Calculated properties

1. MgZnO₂ (Pmmn, #59), (010) surface, 6.4 Å thin film: HSE06@PBE ionisation energy 6.5 eV
2. moncheite (PtTe₂), neutral H interstitial defect (Hᵢ), supercell of 27 atoms, under platinum-rich conditions: SevenNet-0 (machine-learned potential) defect formation enthalpy ΔHf 0.6 eV
3. Ni₃RhCu₂Al₂ (Fmm2, #42): PET-OMat-S (machine-learned potential) volume per atom 12 Å³/atom
4. Bi₃SbSeTe₅ (Cm, #8): PBE+D3(BJ) mean interlayer d-spacing 10.03 Å
5. YSb (F4̄3m, #216), Ca atom occupying an Y lattice site (Ca_Y), site fraction 1/16: PBEsol substitutional energy 0.9 eV
6. BaHfCCl (R3m, #160), Sr atom occupying a Ba lattice site (Sr_Ba), doped with 25% strontium: PBEsol density of states within about 0.4 eV of the Fermi energy 0.384 states/eV per atom
7. Sn₃Si₁₁C₂ (Cm, #8): PBEsol density of states within about 0.4 eV of the Fermi energy 0.201 states/eV per atom
8. Ge3C (P-6m2): PBEsol lowest zone-center optical phonon frequency (negative if imaginary) 47.60 1/cm
9. ZrTiGeSi₃ (C2, #5): PBE (remark: doubtful: it includes the strain energy of another functional's geometry) enthalpy of formation -0.5 eV/atom
10. AuCuSn₈ (C222, #21): PBEsol density of states within about 0.4 eV of the Fermi energy 0.434 states/eV per atom
11. CoNiAl₂, (110) surface slab, thickness ~8 Å, Si replacing the outermost Al atoms: PBEsol work function Φ 5.1 eV
12. MnGaGe (P4/nmm, #129): PBE computed bandgap 0.0 eV
13. IrO₂ (P4₂/mnm, #136), Rh atom occupying an Ir lattice site (Rh_Ir), site fraction 1/8: PBEsol density of states within about 0.4 eV of the Fermi energy 0.475 states/eV per atom
14. antifluorite Li2S (Fm-3m), (110) surface, 4.0 Å film: PBE electron affinity 1.8 eV
15. FeCoB₂, (010) surface slab, ca. 8 Å thick, in the ordered crystal's own setting: RPBE work function Φ 4.3 eV
16. CdHgZnTe₃ (Cm, #8), (010) surface, 6.9 Å thin film: HSE06@PBE computed bandgap 1.9 eV